Within SCAN+rVV10, C10H12N2 in Cc (at 0.5 GPa) is found to have a calculated bandgap of 2.90 eV.
Within evGW0@r²SCAN, monoclinic Al<sub>2</sub>In<sub>2</sub>BP<sub>5</sub> in #8 ((010)-plane biaxial strain: +2.4%) is found to have a calculated bandgap of 1.58 eV.